DFT results

1. CsKPdI4 in Pmmm: r2SCAN+rVV10 calculated energy gap 1.25 eV
2. hexagonal zirconium(IV) sulfide in P63mc, hexagonal, in the unit cell of VS2: HSEsol calculated energy gap 0.00 eV [expt.: unstrained ZrS2 (P-3m1): band gap = 1.82 eV]